## cubic indium(III) phosphide (space group No. 216), vacancy on the indium sublattice (V_In), spin magnetic moments of 1 and 2 μB in charge states 0 and -1, respectively, metastable in charge state 0
HISS results
remark: the same atoms are lower as another defect; may be a broken-symmetry spin state; the spin is unsure; such values missed their lab check
full width at half maximum of the emission band at 0 K for hole capture at charge -1: 0.14 eV